Within OFR2, the (010) surface of Co6GaAl5 in Cmmm (18.0 Å film) is found to have a WF of 4.9 eV.
As_Sn in Sc₃RuCo₂Sn₃ in P-62m (1 of 9 replaced) was studied in DFT (PBEsol), where its electronic DOS in a window of about ±0.4 eV centered on the Fermi energy equals 0.729 states/eV per atom, its spin polarization near the Fermi level equals -7.75 %, its total magnetic moment per cell equals 0.739 μB and its maximum spin magnetic moment on a single atom equals 0.238 μB.
Mg4In2N in I41/amd was studied in MACE-MPA-0 (machine-learned potential), where its ΔHf equals -0.3 eV atom⁻¹.
Nb2Pt2S4TeSe3 in P1 was studied in rev-vdW-DF2 (remark: doubtful: it relaxed to a cell whose proportions differ from the given one's by over 8%), where its electronic DOS in a window of about ±0.4 eV centered on the Fermi energy equals 0.496 states/eV per atom and its mixing energy relative to NbPtS₂Se₂ and NbPtS₂Te₂ in the Cm structure equals -7.345 meV/atom.